Calculated properties

At the BEEF-vdW (VASP) level, O/W(110) after exposure to 10 L of O₂ at 300 K shows a differential adsorption energy ΔE_diff of the last O adatoms of -3.25 eV and a ⟨E_ads(O)⟩ of -3.75 eV.
According to r2SCAN (VASP), O adsorbed on monolayer Ru on Pt(111) after exposure to 25 L of O₂ at 450 K has a differential adsorption energy ΔE_diff of the last O adatoms of -2.77 eV and a ⟨E_ads(O)⟩ of -3.06 eV.